Relaxed structures from a DFT study of a Ge vacancy near the interface of Al2O3 on Ge(001)

They can include metastable forms and reference structures, such as a clean host or a free molecule. Learned potentials proposed many of the starting structures, and made any amorphous part.

A periodic cell (Al52Ge95H4O90, charge -2), relaxed in r2SCAN:
241
Lattice="11.3521 0 0 0 11.3521 0 0.9681 0.4424 29.8057" pbc="T T T"
O 8.517 8.752 0.07
Ge 5.015 10.584 0.435
Ge 2.053 1.961 0.523
Ge 4.393 4.238 0.485
Ge 7.474 1.432 0.693
Ge 10.589 4.891 0.749
Ge 1.073 6.552 0.819
Ge 7.455 7.454 0.834
Ge 9.872 9.714 0.878
Ge 3.345 0.332 1.9
Ge 5.973 2.947 1.925
Ge 0.293 3.04 1.925
Ge 3.074 5.748 1.966
Ge 5.828 8.811 1.986
Ge 8.841 5.868 2.113
Ge 0.235 8.484 2.083
Ge 8.771 0.075 2.195
Ge 1.745 10.14 3.237
Ge 4.461 7.27 3.345
Ge 10.279 1.566 3.401
Ge 7.331 4.424 3.383
Ge 4.628 1.611 3.511
Ge 1.756 4.313 3.474
Ge 10.182 7.245 3.635
Ge 7.33 10.016 3.553
Ge 0.351 0.15 4.802
Ge 8.794 2.989 4.796
Ge 5.927 5.871 4.798
Ge 3.078 8.701 4.778
Ge 5.973 0.144 4.925
Ge 3.159 2.963 4.928
Ge 0.311 5.758 4.883
Ge 8.765 8.663 4.991
Ge 1.69 7.261 6.249
Ge 1.731 1.532 6.308
Ge 7.408 1.582 6.288
Ge 10.211 4.373 6.272
Ge 4.554 4.453 6.283
Ge 7.336 7.218 6.325
Ge 4.51 10.069 6.269
Ge 10.233 10.124 6.283
Ge 3.133 0.117 7.728
Ge 8.807 0.17 7.729
Ge 0.274 2.968 7.696
Ge 5.975 3.007 7.688
Ge 8.799 5.798 7.699
Ge 3.123 5.87 7.694
Ge 0.27 8.661 7.684
Ge 5.929 8.669 7.715
Ge 4.567 1.571 9.121
Ge 10.226 1.574 9.142
Ge 1.703 4.414 9.1
Ge 7.401 4.395 9.125
Ge 10.196 7.241 9.126
Ge 4.518 7.281 9.146
Ge 1.688 10.053 9.108
Ge 7.342 10.098 9.151
Ge 0.351 0.186 10.522
Ge 3.07 2.926 10.529
Ge 5.965 5.833 10.497
Ge 8.791 2.962 10.566
Ge 11.651 5.829 10.553
Ge 3.131 8.733 10.579
Ge 8.786 8.677 10.56
Ge 5.898 11.486 10.632
Ge 4.565 4.369 11.845
Ge 10.278 10.117 11.897
Ge 7.388 1.567 12.023
Ge 10.276 4.332 11.95
Ge 1.695 7.302 11.97
Ge 7.298 7.274 11.956
Ge 1.912 1.323 12.065
Ge 4.192 10.362 12.135
Ge 3.17 5.786 13.246
Ge 8.824 5.801 13.332
Ge 5.767 8.779 13.324
Ge 5.857 2.964 13.39
Ge 11.718 8.839 13.412
Ge 8.944 11.518 13.387
Ge 11.646 2.8 13.459
Ge 4.422 1.21 14.505
Ge 10.221 7.335 14.641
Ge 7.344 10.123 14.607
Ge 2.057 10.355 14.623
Ge 1.843 4.299 14.66
Ge 7.441 4.327 14.727
Ge 4.441 7.243 14.755
Ge 10.189 1.591 15.096
Ge 11.744 5.86 15.806
Ge 6.35 0.551 15.895
Ge 6.257 6.07 15.958
Ge 8.568 8.579 16
Ge 3.205 2.725 16.085
Ge 2.69 8.434 16.127
Ge 7.886 2.472 16.364
Ge 0.716 0.351 16.515
O 7.455 7.252 16.666
O 1.428 7.048 16.835
H 10.996 5.144 16.95
O 1.799 1.897 17.085
H 5.979 11.487 17.31
O 6.386 3.138 17.393
O 9.109 9.473 17.378
O 3.542 9.084 17.491
O 3.602 3.535 17.659
O 5.782 5.841 17.705
O 8.705 2.312 18.047
O 11.777 10.948 18.058
O 6.473 9.153 18.202
Al 5.242 4.221 18.377
Al 1.868 3.119 18.532
Al 6.606 7.34 18.509
Al 0.979 6.743 18.569
Al 4.772 9.159 18.668
O 1.674 5.071 18.816
Al 7.05 2.405 18.974
O 11.43 3.034 18.971
Al 8.342 9.36 18.967
O 5.763 1.298 19.265
O 10.742 6.19 19.327
O 1.274 8.279 19.253
O 8.133 7.566 19.389
Al 11.712 9.75 19.362
Al 9.877 2.209 19.496
O 5.065 7.664 19.568
O 6.628 3.952 19.739
O 4.372 4.768 19.828
O 10.066 9.154 19.829
O 4.457 10.378 19.92
Al 11.22 4.56 20.003
O 7.708 10.645 20.042
O 2.496 2.995 20.217
Al 6.022 11.278 20.204
O 8.115 1.871 20.336
Al 2.708 4.907 20.32
Al 9.782 7.423 20.309
O 10.271 0.685 20.539
O 9.778 3.726 20.659
O 1.362 10.681 20.695
Al 5.624 4.415 21.122
O 2.966 6.548 21.094
Al 3.098 10.458 21.074
Al 4.526 7.475 21.246
O 1.058 4.951 21.285
Al 8.561 11.658 21.324
Al 11.623 0.427 21.636
Al 8.412 3.116 21.576
O 5.653 6.109 21.708
O 11.165 7.372 21.719
O 8.775 6.963 21.812
Al 2.727 2.376 21.858
Al 1.394 6.604 21.909
O 3.445 0.637 22.015
O 3.515 8.975 22
O 6.257 11.492 21.994
O 4.581 3.28 22.06
O 6.246 8.5 22.114
O 0.968 1.879 22.322
O 7.281 4.203 22.343
Al 7.074 6.967 22.274
O 8.819 1.665 22.56
O 8.504 10.332 22.667
Al 10.037 7.093 23.046
Al 4.902 0.585 23.057
Al 6.759 9.868 23.094
O 11.268 10.882 23.151
O 2.581 3.237 23.49
O 1.711 6.701 23.579
Al 4.303 3.447 23.802
Al 3.852 9.052 23.753
O 5.106 10.365 23.875
Al 0.902 2.68 24.04
O 7.394 6.43 23.952
Al 9.754 10.24 23.961
Al 7.117 4.573 24.094
O 10.379 5.775 24.228
O 9.999 8.445 24.175
O 4.83 1.815 24.311
Al 8.865 1.823 24.268
O 10.294 2.881 24.428
O 4.432 7.588 24.396
O 5.308 4.758 24.525
O 7.374 2.744 24.576
O 2.583 10.005 24.635
Al 1.044 10.904 24.553
Al 12.129 5.914 24.715
O 7.142 9.113 24.832
O 9.026 11.559 24.992
O 1.318 1.224 25.055
O 0.875 4.228 25.175
Al 9.935 4.389 25.386
Al 4.905 6.327 25.437
Al 7.646 7.461 25.368
O 11.219 10.056 25.584
O 8.157 4.699 25.671
Al 10.717 8.247 25.937
Al 5.173 1.458 26.052
O 12.016 6.968 26.136
O 6.578 11.72 26.18
Al 7.303 3.227 26.329
Al 6.419 9.963 26.267
O 9.046 7.629 26.411
Al 3.242 10.133 26.36
O 3.721 0.567 26.455
O 6.345 6.871 26.466
O 2.762 3.086 26.66
O 3.77 5.867 26.717
Al 8.394 11.667 26.733
Al 2.123 1.429 26.766
O 5.656 2.967 26.818
O 8.505 2.135 26.93
O 4.876 9.587 26.948
Al 0.909 3.827 26.953
O 10.449 4.044 27.043
O 2.752 8.496 26.959
O 1.694 10.96 27.228
Al 2.14 6.823 27.27
O 7.916 9.95 27.322
Al 11.267 10.559 27.44
O 11.933 2.157 27.49
Al 3.46 4.34 27.617
O 9.985 11.73 27.575
O 10.715 8.893 27.655
Al 10.137 2.265 27.772
O 1.769 5.079 27.859
Al 8.983 8.657 27.954
Al 6.399 6.813 28.276
Al 3.879 8.602 28.429
O 6.237 5.178 28.869
O 8.001 7.449 28.9
H 5.547 10.54 28.884
O 2.61 1.355 28.983
O 2.546 7.315 28.972
Al 2.134 11.034 29
O 5.249 7.781 29.057
H 10.983 5.068 29.177
O 11.768 10.786 29.303
O 9.612 2.592 29.435
O 3.951 3.773 29.359
O 3.298 9.911 29.444
O 7.318 0.754 29.666

A periodic cell (Al52Ge95H4O90, charge +1, net moment 1 μB), relaxed in r2SCAN:
241
Lattice="11.3521 0 0 0 11.3521 0 0.9681 0.4424 29.8057" pbc="T T T"
O 8.547 8.713 0.097
Ge 2.1 1.937 0.514
Ge 4.425 4.195 0.476
Ge 5.06 10.53 0.452
Ge 7.51 1.388 0.701
Ge 10.637 4.835 0.749
Ge 1.111 6.506 0.816
Ge 7.49 7.406 0.846
Ge 9.911 9.676 0.877
Ge 3.39 0.286 1.897
Ge 6.01 2.899 1.93
Ge 0.353 2.997 1.933
Ge 3.124 5.709 1.957
Ge 5.88 8.764 2.011
Ge 8.893 5.815 2.111
Ge 0.287 8.44 2.075
Ge 8.822 11.383 2.201
Ge 1.814 10.073 3.233
Ge 4.525 7.206 3.349
Ge 10.355 1.503 3.395
Ge 7.4 4.361 3.382
Ge 4.685 1.547 3.514
Ge 1.824 4.263 3.472
Ge 10.245 7.19 3.629
Ge 7.396 9.962 3.559
Ge 0.426 0.081 4.797
Ge 8.88 2.925 4.791
Ge 6.002 5.807 4.797
Ge 3.149 8.632 4.784
Ge 6.047 0.086 4.933
Ge 3.225 2.906 4.928
Ge 0.38 5.698 4.878
Ge 8.833 8.601 4.99
Ge 1.772 7.178 6.249
Ge 1.816 1.453 6.305
Ge 7.507 1.516 6.281
Ge 10.302 4.299 6.274
Ge 4.643 4.379 6.274
Ge 7.423 7.141 6.326
Ge 4.601 9.988 6.268
Ge 10.316 10.048 6.273
Ge 0.373 2.885 7.706
Ge 6.084 2.949 7.674
Ge 8.887 5.713 7.702
Ge 3.218 5.783 7.696
Ge 0.343 8.571 7.667
Ge 6.023 8.586 7.726
Ge 3.239 11.395 7.721
Ge 8.907 11.45 7.728
Ge 4.704 1.494 9.094
Ge 1.829 4.309 9.108
Ge 7.496 4.316 9.141
Ge 10.298 7.139 9.122
Ge 1.784 9.955 9.058
Ge 7.463 10.01 9.145
Ge 10.316 1.502 9.158
Ge 4.636 7.165 9.152
Ge 3.259 2.844 10.541
Ge 0.409 5.715 10.537
Ge 3.199 8.611 10.53
Ge 0.464 11.42 10.483
Ge 8.87 2.881 10.598
Ge 6.075 5.732 10.551
Ge 8.883 8.566 10.56
Ge 6.053 11.444 10.62
Ge 10.383 4.247 11.942
Ge 10.427 9.985 11.865
Ge 2.039 1.235 11.957
Ge 4.736 4.23 11.961
Ge 1.825 7.159 11.956
Ge 7.396 7.203 11.997
Ge 4.341 10.247 11.961
Ge 7.516 1.476 12.119
Ge 3.301 5.677 13.259
Ge 8.982 5.767 13.344
Ge 5.77 8.729 13.348
Ge 0.478 2.664 13.352
Ge 0.518 8.687 13.372
Ge 9.094 11.351 13.351
Ge 6.138 2.965 13.59
Ge 1.869 4.226 14.601
Ge 7.451 10.012 14.559
Ge 10.339 7.302 14.678
Ge 4.606 7.054 14.802
Ge 7.797 4.26 14.874
Ge 10.616 1.225 14.98
Ge 3.028 10.538 15.719
Ge 11.749 5.729 15.831
Ge 5.38 2.1 15.892
Ge 2.671 8.118 16.03
Ge 8.648 8.515 16.036
Ge 7.032 0.405 16.145
Ge 6.46 5.949 16.063
Ge 8.727 2.27 16.16
Ge 3.066 2.819 16.226
Ge 0.96 0.273 16.707
O 7.584 7.203 16.733
O 1.442 6.937 16.866
H 11.024 5.008 16.981
O 1.742 1.973 17.237
O 6 3.274 17.178
O 3.36 9.261 17.33
O 9.12 9.49 17.385
H 7.206 11.308 17.567
O 3.389 3.768 17.705
O 5.763 5.93 17.739
O 6.21 9.156 17.93
O 8.729 2.47 17.987
O 11.64 11.025 18.174
Al 5.049 4.367 18.395
Al 6.517 7.485 18.508
Al 1.75 3.235 18.645
Al 0.909 6.784 18.633
Al 4.607 9.225 18.596
Al 7.007 2.495 18.791
O 5.793 1.27 18.86
O 1.555 5.136 18.934
O 11.338 3.112 19.036
Al 8.481 9.437 19.025
O 1.272 8.35 19.188
O 10.657 6.261 19.355
O 8.038 7.724 19.417
Al 11.705 9.794 19.443
O 4.933 7.778 19.549
Al 9.81 2.266 19.569
O 6.444 3.962 19.592
O 4.345 10.499 19.808
O 4.252 4.877 19.867
O 10.072 9.188 19.893
O 7.632 10.685 19.94
Al 5.946 11.382 20.008
Al 11.135 4.636 20.087
O 8.019 1.984 20.241
O 2.426 3.068 20.276
Al 2.612 4.969 20.435
Al 9.722 7.463 20.369
O 10.148 0.741 20.572
O 9.691 3.799 20.711
O 1.31 10.732 20.732
Al 5.551 4.447 21.099
O 2.877 6.626 21.146
Al 3.063 10.54 21.075
Al 4.461 7.531 21.247
Al 8.284 0.378 21.353
O 0.966 5.015 21.379
Al 8.313 3.156 21.574
O 5.596 6.153 21.644
O 6.254 0.462 21.723
Al 11.515 0.474 21.653
O 8.729 6.947 21.812
O 11.106 7.436 21.754
Al 2.665 2.398 21.894
O 3.437 0.7 21.985
O 4.518 3.319 22.047
Al 1.328 6.672 21.992
O 3.508 9.053 21.965
O 6.23 8.498 22.117
O 0.909 1.905 22.331
O 7.163 4.245 22.295
Al 7.023 6.947 22.265
O 8.68 1.716 22.545
O 8.371 10.379 22.693
Al 4.978 0.704 22.928
Al 9.971 7.111 23.079
O 11.202 10.901 23.15
Al 6.763 9.728 23.229
O 2.534 3.261 23.505
O 1.669 6.77 23.646
Al 3.865 9.143 23.718
O 5.168 10.455 23.711
Al 4.259 3.477 23.807
O 7.364 6.44 23.944
Al 9.698 10.272 23.96
Al 0.848 2.702 24.055
Al 7.06 4.592 24.093
O 10.34 5.803 24.246
O 9.905 8.478 24.184
O 4.836 1.847 24.266
Al 8.814 1.853 24.261
O 10.245 2.902 24.409
O 4.442 7.675 24.373
O 5.258 4.808 24.5
Al 1.017 10.916 24.539
O 7.339 2.793 24.576
O 2.591 10.053 24.61
Al 12.086 5.936 24.751
O 7.094 9.076 24.908
O 1.274 1.236 25.044
O 8.988 11.591 24.986
O 0.823 4.244 25.184
Al 9.903 4.402 25.399
Al 4.861 6.384 25.421
Al 7.634 7.412 25.41
O 11.207 10.058 25.574
O 8.122 4.738 25.677
Al 5.156 1.468 26.014
Al 10.69 8.267 25.952
O 11.972 6.975 26.175
O 6.556 11.721 26.185
Al 7.272 3.265 26.347
Al 6.414 9.967 26.348
O 3.704 0.578 26.419
O 9.03 7.627 26.44
Al 3.215 10.142 26.358
O 6.309 6.861 26.48
O 2.744 3.097 26.629
Al 2.107 1.44 26.739
O 3.735 5.883 26.689
Al 8.374 11.693 26.74
O 5.612 2.989 26.792
O 8.471 2.16 26.939
Al 0.895 3.836 26.963
O 2.728 8.504 26.96
O 4.849 9.599 26.965
O 10.426 4.045 27.052
O 1.683 10.973 27.219
Al 2.12 6.827 27.275
O 7.914 9.97 27.36
Al 11.254 10.58 27.432
O 11.929 2.165 27.492
Al 3.466 4.336 27.587
O 9.975 11.754 27.556
O 10.695 8.922 27.659
Al 10.127 2.275 27.77
O 1.772 5.075 27.869
Al 8.976 8.662 27.977
Al 6.389 6.804 28.29
Al 3.864 8.606 28.431
O 6.266 5.161 28.872
O 7.993 7.447 28.918
H 5.577 10.465 28.916
O 2.62 1.354 28.98
O 2.545 7.314 28.974
Al 2.13 11.038 28.99
O 5.232 7.772 29.061
H 11.01 4.993 29.191
O 11.765 10.792 29.302
O 9.627 2.575 29.448
O 3.976 3.754 29.351
O 3.286 9.914 29.455
O 7.356 0.701 29.686

A periodic cell (Al52Ge95H4O90, charge +2), relaxed in r2SCAN:
241
Lattice="11.3521 0 0 0 11.3521 0 0.9681 0.4424 29.8057" pbc="T T T"
O 8.54 8.769 0.106
Ge 5.029 10.59 0.427
Ge 2.086 1.972 0.535
Ge 4.414 4.244 0.473
Ge 7.502 1.442 0.682
Ge 10.609 4.897 0.724
Ge 1.09 6.561 0.804
Ge 7.48 7.467 0.833
Ge 9.895 9.731 0.872
Ge 3.382 0.348 1.92
Ge 6.005 2.967 1.935
Ge 0.332 3.073 1.925
Ge 3.107 5.779 1.956
Ge 5.858 8.829 1.989
Ge 8.88 5.884 2.111
Ge 0.28 8.508 2.079
Ge 8.809 0.097 2.204
Ge 1.786 10.156 3.228
Ge 4.494 7.293 3.335
Ge 10.321 1.594 3.384
Ge 7.372 4.447 3.376
Ge 4.673 1.64 3.518
Ge 1.794 4.354 3.466
Ge 7.362 10.046 3.545
Ge 10.217 7.275 3.623
Ge 0.397 0.177 4.788
Ge 8.848 3.019 4.79
Ge 5.966 5.899 4.789
Ge 3.122 8.729 4.781
Ge 6.026 0.176 4.939
Ge 3.197 3.006 4.929
Ge 0.359 5.796 4.89
Ge 8.812 8.696 4.993
Ge 1.774 1.565 6.287
Ge 7.478 1.619 6.287
Ge 10.255 4.41 6.26
Ge 4.595 4.502 6.281
Ge 7.374 7.25 6.307
Ge 1.733 7.303 6.251
Ge 4.55 10.107 6.257
Ge 10.295 10.157 6.27
Ge 3.18 0.161 7.717
Ge 8.899 0.209 7.734
Ge 0.336 3.001 7.687
Ge 6.029 3.05 7.668
Ge 8.847 5.837 7.682
Ge 3.174 5.926 7.717
Ge 0.329 8.707 7.705
Ge 5.971 8.71 7.699
Ge 4.614 1.615 9.089
Ge 7.447 4.436 9.095
Ge 1.733 4.47 9.081
Ge 10.247 7.276 9.103
Ge 1.755 10.122 9.127
Ge 7.423 10.114 9.096
Ge 10.316 1.626 9.163
Ge 4.568 7.366 9.168
Ge 3.168 3.02 10.507
Ge 8.857 3.027 10.537
Ge 6.031 5.89 10.461
Ge 8.833 8.705 10.542
Ge 0.432 0.205 10.59
Ge 6.023 0.209 10.552
Ge 0.344 5.882 10.55
Ge 3.155 8.808 10.64
Ge 4.622 4.47 11.819
Ge 10.297 4.408 11.931
Ge 7.379 7.272 11.934
Ge 10.303 10.136 11.897
Ge 7.456 1.628 11.964
Ge 1.725 7.337 11.99
Ge 1.878 1.598 12.069
Ge 4.526 10.344 12.1
Ge 5.886 2.99 13.312
Ge 3.213 5.829 13.268
Ge 8.849 5.815 13.341
Ge 5.874 8.697 13.335
Ge 11.62 2.915 13.448
Ge 11.668 8.809 13.426
Ge 8.913 11.514 13.373
Ge 4.342 1.219 14.228
Ge 1.822 4.368 14.636
Ge 7.368 10.089 14.623
Ge 7.445 4.313 14.713
Ge 10.206 7.327 14.693
Ge 1.891 10.296 14.692
Ge 4.441 7.282 14.792
Ge 10.222 1.522 15.016
Ge 6.175 0.448 15.804
Ge 11.74 5.867 15.86
Ge 3.075 2.689 16.031
Ge 6.259 6.067 15.993
Ge 8.565 8.572 16.067
Ge 2.616 8.421 16.205
Ge 7.705 2.417 16.402
Ge 0.651 0.341 16.604
O 7.476 7.224 16.666
O 1.437 7.029 16.877
H 10.988 5.112 16.968
O 1.718 1.872 17.062
H 5.56 11.529 17.176
O 6.307 3.112 17.347
O 9.1 9.491 17.413
O 3.495 9.124 17.501
O 3.575 3.455 17.574
O 5.775 5.822 17.71
O 8.622 2.229 17.999
O 11.738 10.939 18.113
O 6.427 9.124 18.177
Al 5.196 4.202 18.376
Al 1.805 3.104 18.557
Al 0.976 6.711 18.637
Al 6.56 7.334 18.572
Al 4.734 9.15 18.686
O 1.666 5.027 18.79
Al 7.004 2.347 18.99
O 11.367 3.005 18.955
Al 8.349 9.334 19.017
O 5.777 1.163 19.116
O 1.267 8.275 19.241
O 10.725 6.158 19.332
O 8.111 7.545 19.394
Al 11.69 9.721 19.438
Al 9.825 2.163 19.524
O 5.016 7.647 19.569
O 6.542 3.891 19.697
O 4.322 4.746 19.797
O 10.049 9.112 19.854
O 4.421 10.358 19.934
Al 11.162 4.523 20.027
O 7.687 10.606 20.056
O 2.466 2.954 20.202
Al 5.999 11.232 20.199
O 8.072 1.852 20.339
Al 2.674 4.87 20.333
Al 9.764 7.382 20.344
O 10.224 0.651 20.542
O 9.725 3.691 20.656
O 1.329 10.663 20.717
Al 5.588 4.394 21.121
O 2.926 6.52 21.078
Al 3.069 10.441 21.103
O 1.028 4.916 21.27
Al 4.486 7.458 21.264
Al 8.493 11.624 21.367
Al 8.381 3.081 21.61
Al 11.577 0.415 21.654
O 5.631 6.093 21.675
O 11.144 7.329 21.725
O 8.751 6.931 21.822
Al 2.689 2.349 21.865
Al 1.372 6.563 21.932
O 3.426 0.623 22.017
O 4.528 3.276 22.041
O 3.485 8.947 22.004
O 6.252 11.522 21.963
O 6.225 8.482 22.108
O 0.928 1.872 22.31
O 7.227 4.173 22.327
Al 7.045 6.945 22.282
O 8.795 1.638 22.572
O 8.47 10.307 22.692
Al 4.899 0.584 23.049
Al 10.014 7.069 23.066
Al 6.742 9.823 23.127
O 11.238 10.859 23.155
O 2.547 3.22 23.484
O 1.713 6.66 23.589
Al 4.268 3.44 23.797
Al 3.838 9.039 23.756
O 5.098 10.356 23.851
Al 0.869 2.67 24.042
O 7.37 6.409 23.954
Al 9.734 10.22 23.983
Al 7.094 4.55 24.098
O 10.37 5.76 24.243
O 9.985 8.426 24.184
O 4.819 1.814 24.301
Al 8.851 1.807 24.286
O 10.276 2.87 24.43
O 4.435 7.578 24.386
O 5.287 4.746 24.513
Al 1.03 10.878 24.546
O 7.362 2.734 24.586
O 2.574 9.989 24.635
Al 12.121 5.894 24.732
O 7.124 9.093 24.85
O 1.298 1.202 25.034
O 9.014 11.546 25.008
O 0.862 4.208 25.187
Al 9.923 4.376 25.402
Al 4.904 6.317 25.431
Al 7.64 7.438 25.375
O 11.211 10.038 25.59
O 8.144 4.692 25.678
Al 10.721 8.229 25.947
Al 5.162 1.46 26.046
O 12.021 6.951 26.151
O 6.566 11.719 26.189
Al 7.291 3.225 26.344
Al 6.414 9.959 26.283
O 3.714 0.555 26.442
O 9.041 7.617 26.418
Al 3.236 10.122 26.359
O 6.338 6.864 26.477
O 2.766 3.064 26.642
Al 2.11 1.413 26.712
O 3.778 5.853 26.716
Al 8.385 11.665 26.745
O 5.631 2.976 26.825
O 8.491 2.132 26.954
Al 0.918 3.814 26.963
O 2.761 8.484 26.968
O 4.874 9.59 26.982
O 10.451 4.029 27.059
O 1.695 10.954 27.231
Al 2.159 6.803 27.267
O 7.906 9.95 27.34
Al 11.264 10.554 27.434
O 11.945 2.137 27.485
Al 3.492 4.307 27.588
O 9.981 11.725 27.585
O 10.71 8.888 27.669
Al 10.146 2.255 27.764
O 1.796 5.053 27.876
Al 8.979 8.653 27.934
Al 6.406 6.82 28.281
Al 3.898 8.609 28.43
O 6.276 5.181 28.882
O 8.013 7.462 28.919
H 5.544 10.552 28.88
O 2.621 1.355 29.035
O 2.569 7.306 28.974
Al 2.148 11.036 28.994
O 5.26 7.778 29.087
H 10.981 5.057 29.164
O 11.78 10.792 29.307
O 9.648 2.594 29.447
O 3.987 3.764 29.373
O 3.301 9.907 29.468
O 7.334 0.761 29.692
